Simulation summary

Calculations on AsH3 adsorbed on Si0.5Ge0.5(100)-(2×1) slab with one Cl adsorbed on each atom of the surface dimers (1.22 nm² supercell) with HSE06-D3(BJ)//r²SCAN+rVV10 (remark: not checked against measurements; one random arrangement of the alloy) yield a molecular E_ads, negative for exothermic adsorption of -0.21 eV.
Calculations on Mo(CO)6 adsorbed on a full inhibitor layer of trichloro(propyl)silane (bound by Si(nPr)Cl3 → SiC3H7* + 3 Cl*; 1.3 per nm²) on clean tungsten (110) surface (1.48 nm² supercell) with optB88-vdW//r²SCAN+rVV10 (remark: not checked against measurements; the adsorbed molecule has taken so much charge that it has all but reacted; the inhibitors move aside, over an unknown barrier) yield a molecular E_ads, negative for exothermic adsorption of -2.66 eV.
With optB88-vdW//r²SCAN+rVV10, we obtain for TiCl4 adsorbed on a full inhibitor layer of bis(dimethylamino)dimethylsilane (bound by SiMe2(NMe2)2 → SiC6H17N2* + ½ H2; 1.9 per nm²), less one molecule per cell, on clean ruthenium (0001) surface (1.57 nm² supercell) (remark: not checked against measurements) a molecular E_ads, negative for exothermic adsorption of -3.05 eV.
With HSE06-D3(BJ)//r²SCAN+rVV10, we obtain for HfI4 adsorbed on 2×1-reconstructed Si(100) with both atoms of each dimer terminated by one H apiece (1.18 nm² supercell) (remark: not checked against measurements) a molecular E_ads, negative for exothermic adsorption of -0.84 eV.
With ωB97M-V//r²SCAN+rVV10, we obtain for tetrakis(dimethylamido)hafnium adsorbed on a full inhibitor layer of butanal (bound by butanal + H* → C4H9O*; 3.0 per nm²) on hydroxylated monoclinic ZrO2(-111), with 4.5 bridging OH per nm² (1.33 nm² cell) (remark: not checked against measurements) a molecular E_ads, negative for exothermic adsorption of -0.92 eV.
Calculations on WCl5 adsorbed on a full inhibitor layer of acetylacetone (enol) (bound by Hacac → C5H7O2* + ½ H2; 3.4 per nm²) on bare TiN(100) (1.78 nm² cell) with rev-vdW-DF2//r²SCAN+rVV10 (remark: not checked against measurements; the adsorbed precursor is ionized, so this holds only at about one per cell) yield a molecular E_ads, negative for exothermic adsorption of -1.40 eV.
With HSE06-D3(BJ)//r²SCAN+rVV10, we obtain for methoxytrimethylsilane adsorbed on amorphous Si3N4 with 4.3×10¹⁴ cm⁻² NH2 and 4.3×10¹⁴ cm⁻² NH (1.16 nm² supercell) (remark: not checked against measurements; one patch of a glass that a learned potential made; the slab has a lower form) a molecular E_ads, negative for exothermic adsorption of -0.78 eV.
With r²SCAN+rVV10, we obtain for H2O adsorbed on a full inhibitor layer of acetylacetone (enol) (bound by Hacac + OH* → C5H7O2* + H2O; 2.0 per nm²) on amorphous TiO2 surface bearing 4.1 OH groups per nm² (1.46 nm² supercell) (remark: this method missed its lab check on layers' densities and losses; one patch of a glass that a learned potential made) a molecular E_ads, negative for exothermic adsorption of -0.69 eV.
With rev-vdW-DF2//r²SCAN+rVV10, we obtain for bis(ethylcyclopentadienyl)ruthenium adsorbed on a full inhibitor layer of butylphosphonic acid (bound by BuPO3H2 + OH* → PC4H10O3* + H2O; 3.4 per nm²) on amorphous SiO2 with 4.1 OH per nm² (1.45 nm² cell) (remark: not checked against measurements; one patch of a glass that a learned potential made; the slab has a lower form) a molecular E_ads, negative for exothermic adsorption of -0.82 eV.
With optB88-vdW//r²SCAN+rVV10, we obtain for tricarbonyl(trimethylenemethane)ruthenium adsorbed on a full inhibitor layer of (dimethylamino)trimethylsilane (bound by SiMe3(NMe2) + H* → SiC3H9* + C2H7N; 2.7 per nm²) on amorphous Al2O3 surface bearing 7.2 OH groups per nm² (1.11 nm² supercell) (remark: not checked against measurements; one patch of a glass that a learned potential made; the slab has a lower form) a molecular E_ads, negative for exothermic adsorption of -0.86 eV.
Calculations on bis(ethylcyclopentadienyl)ruthenium adsorbed on a full inhibitor layer of trimethoxy(propyl)silane (bound by Si(nPr)(OMe)3 + H* → SiC5H13O2* + CH4O; 2.5 per nm²), less one molecule per cell, on amorphous HfO2 surface bearing 6.7 OH groups per nm² (1.19 nm² supercell) with r²SCAN+rVV10 (remark: not checked against measurements; one patch of a glass that a learned potential made) yield a molecular E_ads, negative for exothermic adsorption of -1.02 eV.
With rev-vdW-DF2//r²SCAN+rVV10, we obtain for Mo(CO)6 adsorbed on a full inhibitor layer of butanethiol (bound by BuSH → C4H9S* + ½ H2; 5.9 per nm²), less one molecule per cell, on clean molybdenum (110) surface (1.54 nm² supercell) (remark: not checked against measurements) a molecular E_ads, negative for exothermic adsorption of -0.27 eV.
With r²SCAN+rVV10, we obtain for Si2Cl6 adsorbed on a full inhibitor layer of butanethiol (bound by BuSH → C4H9S* + ½ H2; 6.1 per nm²), less one molecule per cell, on clean copper (111) surface (1.48 nm² supercell) (remark: not checked against measurements) a molecular E_ads, negative for exothermic adsorption of -0.57 eV.
Calculations on ethanol adsorbed on AlN(0001) with 3/4 ML NH2 and 1/4 ML NH3 on the top-layer Al atoms (1.00 nm² supercell) with ωB97M-V//r²SCAN+rVV10 (remark: not checked against measurements; the polar slab has an unscreened field) yield a molecular E_ads, negative for exothermic adsorption of -0.46 eV.
Calculations on aniline adsorbed on amorphous Ta2O5 surface bearing 4.7 OH groups per nm² (1.27 nm² supercell) with rev-vdW-DF2//r²SCAN+rVV10 (remark: not checked against measurements; one patch of a glass that a learned potential made; the slab has a lower form) yield a molecular E_ads, negative for exothermic adsorption of -1.35 eV.
Calculations on tris(acetylacetonato)ruthenium adsorbed on a-WO3 with 4.1 OH/nm² (W native oxide model) (1.46 nm² supercell) with optB88-vdW//r²SCAN+rVV10 (remark: not checked against measurements; one patch of a glass that a learned potential made) yield a molecular E_ads, negative for exothermic adsorption of -1.76 eV.
Calculations on trimethoxy(propyl)silane adsorbed on bare C54-phase TiSi2(001) (1.57 nm² supercell) with RPBE//r²SCAN+rVV10 (remark: not checked against measurements; a lower, reacted state exists; includes a rearrangement of the surface; the slab has a lower form) yield a molecular E_ads, negative for exothermic adsorption of 0.22 eV.